LaMoBO$_6$ in P2$_1$/c, no. 14 was studied in r2SCAN, where its bulk elastic modulus equals 102 GPa.
CaPd$_4$Sb$_2$ in P4$_2$/mnm, no. 136 was studied in r2SCAN, where its bulk elastic modulus equals 111 GPa.
Within r2SCAN, LiMgZr in P4/nmm, no. 129 is found to have a bulk elastic modulus of 36 GPa.
PrAgGa in Imm2, no. 44 was studied in r2SCAN, where its bulk elastic modulus equals 71 GPa.
MnBe$_2$ in P6$_3$/mmc, no. 194 was studied in r2SCAN, where its bulk elastic modulus equals 104 GPa.
Te$_4$O$_9$ in R$\bar{3}$, no. 148 was studied in r2SCAN+rVV10, where its bulk elastic modulus equals 53 GPa.
Within r2SCAN, Cd$_3$BeTe$_4$ in P$\bar{4}$3m, no. 215 is found to have a bulk elastic modulus of 44 GPa.
Within r2SCAN, RbC$_4$O$_3$N$_2$H$_4$I in P2$_1$/c, no. 14 is found to have a bulk elastic modulus of 10 GPa.
Ti$_2$Pd$_9$Tl in P4/mmm, no. 123 was studied in r2SCAN, where its bulk elastic modulus equals 175 GPa.
Within r2SCAN, Ba$_3$Ti$_3$O$_8$ in C2/m, no. 12 is found to have a bulk elastic modulus of 145 GPa.
calciotantite (CaTa$_4$O$_{11}$) was studied in r2SCAN, where its bulk elastic modulus equals 189 GPa.
Within r2SCAN, Ta$_3$Te$_4$S$_2$ in C2/m, no. 12 is found to have a bulk elastic modulus of 24 GPa.
Within r2SCAN, Tc3Si in P4/mmm is found to have a bulk elastic modulus of 300 GPa.
Within r2SCAN+D4, AgAuCl$_4$ in C2/c, no. 15 is found to have a bulk elastic modulus of 17 GPa.
Pd$_4$ZnSi in Pnma, no. 62 was studied in r2SCAN, where its bulk elastic modulus equals 169 GPa.
Within r2SCAN+rVV10, NaSn$_3$As$_3$ in Pmc2$_1$, no. 26 is found to have a bulk elastic modulus of 28 GPa.